Simulation summary

1. AuCuIn2Se2Te2 (C2): r2SCAN formation enthalpy -0.4 eV atom⁻¹
2. PbMoO2 (P3m1): rev-vdW-DF2 formation enthalpy -1.2 eV atom⁻¹
3. IrSnSr2O6 (C2/m): MACE-MPA-0 (machine-learned potential) formation enthalpy -2.0 eV atom⁻¹
4. Ti2Zr2S7Se (Cm): MACE-MPA-0 (machine-learned potential) formation enthalpy -1.3 eV atom⁻¹
5. HfIr8 (I4/mmm): LDA (remark: doubtful: it includes the strain energy of another functional's geometry) formation enthalpy -0.3 eV atom⁻¹
6. Hg2Cd3SSe4 (R3m): SCAN+rVV10 (remark: doubtful: it includes the strain energy of another functional's geometry) formation enthalpy -0.5 eV atom⁻¹
7. Ca2Ag2Ni7Au (Pm): r²SCAN+rVV10 formation enthalpy -0.1 eV atom⁻¹
8. CO2 (Pbcn): r2SCAN (remark: doubtful: it includes the strain energy of another functional's geometry) formation enthalpy -1.3 eV atom⁻¹
9. Sr3PSb (Pmmn): PET-OMAD-S (machine-learned potential) formation enthalpy -1.1 eV atom⁻¹
10. MgK2H4 (I4/mmm): PBEsol formation enthalpy -0.3 eV atom⁻¹
11. CuNiLaSi2 (P4/nmm): LDA (remark: doubtful: it includes the strain energy of another functional's geometry) formation enthalpy -0.7 eV atom⁻¹
12. ZnIn5 (Pmma): optPBE-vdW (remark: doubtful: it includes the strain energy of another functional's geometry) formation enthalpy 0.1 eV atom⁻¹
13. InCuTe2 (I-42d): r2SCAN formation enthalpy -0.4 eV atom⁻¹; vs experimental value: formation enthalpy -107.1 kJ/mol
14. MgHgCdS3 (P3m1): PET-OMAD-S (machine-learned potential) formation enthalpy -0.7 eV atom⁻¹
15. Fe2MoTiAs4 (Pm): HSE06 formation enthalpy -0.4 eV atom⁻¹
16. C6H6Te6 (P21/c): PBEsol+D3(BJ) (remark: doubtful: it includes the strain energy of another functional's geometry) formation enthalpy 0.4 eV atom⁻¹